DFT results

DD-PBE0 on HSE06 geometries gives a complex of Zn incorporated on the In sublattice and Ge incorporated on the In sublattice (Zn_In–Ge_In) in bixbyite indium(III) oxide (#206) (charge +1, spin 1/2, on the In site with 6 O at a mean 2.18 Å and the In site with 6 O at a mean 2.19 Å, about C1 symmetry, nucleus: In with 6 O at 2.11 to 2.27 Å, 2.27 Å from the atom with the most spin) (remark: a lower, rearranged state exists) a quadrupole coupling eQVzz/h of ¹¹⁵In of 168 MHz and a net spin on the atom (in its Voronoi cell) of -0.005 electrons.